Crystal  Case  Method  Remark  Result
gaseous GePhCl3⁻  doublet, anion of: trichloro(phenyl)germane  ωB97X-D3(BJ)  -  Hirshfeld charge on Ge 0.25 e; Hirshfeld charge on the phenyl ligand -0.29 e; lowest Cl Hirshfeld atomic charge -0.35 e; most positive stockholder (Hirshfeld) charge of any Cl atom -0.26 e; Hirshfeld spin on Ge 0.47; Hirshfeld spin population on the phenyl ligand 0.07
amorphous Si3N4 with 4.3 NH2 and 4.3 NH per nm²  etch step (*N)3Si(NH2) + HF(g) → (*N)2SiF(NH2) + *NH (HF breaking the Si-N back bond), at the Si that starts bonded to N at 1.72, N at 1.75, N at 1.77 and N at 1.77 Å, whose 1.77 Å bond breaks, 1.16 nm² cell  r²SCAN+rVV10  this method missed its lab check on barriers; a higher saddle may lie on the way; its edge-sharing tetrahedra may be unusually reactive; one patch of a glass that a learned potential made; one site of one small amorphous model; the saddle covers only a later part of the step; the saddle covers only part of the step; the surface is metastable, as it has a lower form  reverse barrier 2.12 eV
amorphous In-Ga-Zn oxide (In:Ga:Zn = 10:1:1)  In atom (bonded to 6 O; 3.64 Å from the defect) at interstitial H (charge -1; as H on metal; nearest metals In at 1.9 Å, In at 2.2 Å, In at 2.6 Å, In at 3.2 Å and In at 3.3 Å)  HSE06 on r²SCAN geometries  such values missed their lab check, which had only other elements; a learned potential made the glass; usually not the lowest form at this charge  C_Q(¹¹⁵In) 291 MHz
reaction NbF5⁺(g) → NbF4(g) + F⁺(g)  -  ωB97M-V//ωB97X-D3(BJ)  not checked against measurements  dissociation energy (T = 0 K) 9.44 eV